Computed values

[vdW-DF-cx] Ge3Si8Sn3 [P1]: electronic DOS in a window of about ±0.4 eV centered on the Fermi energy = 0.062 states/eV per atom